Computed values

GGA-PBEsol run on Al2NP in P3m1 finished: bulk modulus = 117 GPa
EAM (force field) run on Ti5Al2 in C2/m, monoclinic (remark: doubtful: it relaxed to a cell whose proportions differ from the given one's by over 8%) finished: bulk modulus = 115 GPa
GGA-PBEsol run on RhZn2Ga in P6_3/mmc, hexagonal finished: bulk modulus = 133 GPa
GGA-PBEsol run on Sc4As3Sb in Cmmm, orthorhombic finished: bulk modulus = 87 GPa
PET-OMAD-S+D3(BJ) (machine-learned potential) run on Sc3In3ZrSe8 in R-3m, rhombohedral finished: bulk modulus = 40 GPa
GGA-PBEsol run on Ru2RhPt in P2/m, monoclinic finished: bulk modulus = 321 GPa
PET-OMat-S+D3(BJ) (machine-learned potential) run on LuScIn2N4 in R-3m, rhombohedral finished: bulk modulus = 182 GPa
PET-OMAD-S (machine-learned potential) run on K2AuP in Cmcm, orthorhombic finished: bulk modulus = 22 GPa
PET-MAD-S 1.6 (machine-learned potential) run on Ti4Si2CN in P-3m1, trigonal finished: bulk modulus = 157 GPa
GGA-PBEsol run on TiTaNbC3 in P4mm finished: bulk modulus = 311 GPa
r2SCAN+D3(BJ) run on K3Ga3SeS2Te3 in P1 finished: bulk modulus = 35 GPa
GGA-PBEsol run on In4PAs3 in P-4m2, tetragonal finished: bulk modulus = 58 GPa